Calculated properties

| Crystal | Space group | System | Method | Remark | Result |
|---|---|---|---|---|---|
| CdHg3ZnTe5 | R3m | - | r²SCAN+D3(BJ) | doubtful: it includes the strain energy of another functional's geometry | E_form -0.30 eV/atom |
| Al2NP | Cm | - | MACE-MPA-0+D3(BJ) (machine-learned potential) | - | θ_D^el 612.0 K |
| Nb3CrAl2C2 | P3m1 | - | r2SCAN | - | E_form -0.45 eV/atom |
| Cr4GeSe8 | R-3m | Mn substituting for Cr (site 2 of 2), 1 in 8 | PBEsol+DMFT | - | long-time d-shell moment in the paramagnet (maximum over sites) 3.352 μ_B; largest unscreened (instantaneous) d-shell local moment 3.570 μ_B |
| Co2Pt | I41/amd | - | PBEsol | - | lattice parameter along the a axis 3.647 Å; c 21.92 Å; density 14.26 g/cm³; average nearest-neighbour interatomic distance 2.534 Å; separation of the closest pair of atoms 2.530 Å |
| MnFeNi14 | P4/mmm | neutral Ni vacancy (site 3 of 5), 32-atom cell, from the pure elements | r²SCAN+rVV10 | - | formation energy E_f 1.87 eV |
| Li2CdGe | Fm-3m | - | r²SCAN+rVV10 | doubtful: it includes the strain energy of another functional's geometry | E_form -0.25 eV/atom |
| MnPtFe10 | P1 | - | LDA | doubtful: it includes the strain energy of another functional's geometry | E_form -0.12 eV/atom |
| Rb2PdH4 | I4/mmm | - | PET-OMAD-S (machine-learned potential) | without LO-TO splitting | top zone-centre optical mode 1877 cm⁻¹ |
| ScHfTaO6 | P42nm | - | LDA | - | calculated E_gap 3.27 eV |
| Sr2Cu3Ga4Ge | P-4m2 | Al replacing Ge (AlGe), 1 out of 4 | BEEF-vdW | doubtful: it includes the strain energy of another functional's geometry | substitution energy -0.16 eV |
| LaPd2GeSb | Cmme | Si replacing Ge (SiGe), 1 out of 6 | r2SCAN | - | lattice parameter along the a axis 6.350 Å; unit-cell parameter b 6.358 Å; c 10.40 Å; ⟨d_NN⟩ (dopant site, 4-fold coordination) 2.445 Å; relative change in mean atomic volume -0.468 % |
| In3GaSe3S | Pmc21 | sheet, 2 layers | HISS | doubtful | ionization potential (IP) 6.59 eV |
| HfNiSi | R-3m | (10-11) face, 10.5-Å-thick slab | r²SCAN+rVV10 | - | surface energy σ 2.32 J/m^2 |
| Co3Ni4Al7 | Pm | neutral C interstitial, 28-atom cell | SOGGA | - | electronic density of states near the Fermi level (within about 0.4 eV) 0.491 states/eV per atom |
| Cu2B2SSe3 | C2 | Ag replacing Cu (AgCu), 1 out of 8 | WC | doubtful: it includes the strain energy of another functional's geometry | substitution energy 0.49 eV |